Simulation summary

DD-PBE0 on HSE06 geometries gives a complex of a magnesium atom occupying an aluminum lattice site and a zinc atom occupying an aluminum lattice site in w-aluminum nitride (charge -1, spin 1/2, about Cs symmetry, nucleus: Al with 4 N at 1.86 to 1.90 Å, 1.86 Å from the atom with the most spin, mean of 2 alike) a ²⁷Al CQ of 3.19 MHz and an integrated spin magnetization in the atom's Voronoi volume of -0.002 electrons.
RPBE on r2SCAN geometries gives the recoil ejection of SiH3 from the surface of H-passivated Si(110) (one H per top Si) with 9.6 per nm² of supplementary H (recoil group: whole SiH3, direction: outward normal, surface attachment: 1 Si-Si bond, depth of group's Si below highest atom: 2.44 Å, cell: 1.25 nm², temperature: 0 K) (remark: the same calculation in r2SCAN missed its lab check on differences between elements' cohesive energies) a frozen-geometry removal energy E_rem of neutral SiH3 of 2.85 eV.
PBEsol on HSE06 geometries gives a rhodium atom occupying a silicon lattice site in β-silicon nitride (P6_3/m) (charge -2, spin 3/2, about Cs symmetry, nucleus: Rh with 4 N at 2.00 to 2.07 Å, part of the defect and with the most spin) an integrated spin magnetization in the atom's Voronoi volume of 1.861 electrons.
rev-vdW-DF2 gives the transition state for diffusion of O into the Si/Ti-terminated C54-TiSi2(131) surface (axes a < b < c, the most weakly bound atom of an adsorbed layer of 9.5 O atoms/nm² (7 per cell), with the others left on the surface, between its most stable site on the surface and that up to 2.15 Å deep) an O vibrational frequency (lower of two transverse modes, frozen lattice) of 349 cm⁻¹ and a frequency ν of the stiffer of the two O vibrations perpendicular to the diffusion path, host held fixed of 619 cm⁻¹.
r2SCAN+rVV10 gives the reaction O-InMe2* → O-In(CH2)* + CH4 (hydrogen transfer between ligands; following O-H* + InMe3 → O-InMe2* + CH4; the grafted In is bonded to one O and one OH of the surface) on α-cristobalite SiO2(101) terminated by 4.9 non-geminal single silanol groups per nm² (slab model with a 1.63 nm² lateral cell) (remark: not checked against measurements; other bonds change too) an energy change of reaction, final state = separated products of -0.05 eV.
HSE06 ΔSCF on r2SCAN+rVV10 geometries gives a C atom (bonded to 3 H and Al, and to Hf of the surface) of intact adsorbed AlMe3 on bare, unpassivated (-111) surface of the monoclinic polymorph of HfO2 (surface coverage 0.76 nm⁻²) (remark: its lab check passed, but had no case like this) a C 1s core ionization energy (relative to the vacuum level of the surface with no adsorbate, calibrated using one experimental peak) of 288.66 eV.
r2SCAN-D4/SMD//B3LYP-D4 with no outer waters and a literature proton hydration energy gives the ionization of [Mn(SO4)(H2O)5] in water to its conjugate base [Mn(SO4)(OH)(H2O)4]⁻ and H⁺ (ligand, in any protonation state: sulfate) (remark: the same calculation in ωB97M-V/SMD missed its lab check; the method's mean absolute error on like measurements is 4.0 log units) a dissociation constant (pKa, 25 °C) of 13.1.
PBEsol ΔSCF on r2SCAN+rVV10 geometries gives a Si atom (bonded to 2 H and 2 N) of intact adsorbed SiH2(NEt2)2 on amorphous Al2O3 surface at a coverage of 7.2 OH per nm² (surface coverage 0.45 nm⁻²) (remark: its lab check passed, but had no case like this; one small patch, and a learned potential made the glass; the surface is metastable, as it has a lower form) a Si 2p3/2 core ionization energy (relative to the vacuum level of the surface with no adsorbate, calibrated using one experimental peak) of 106.32 eV.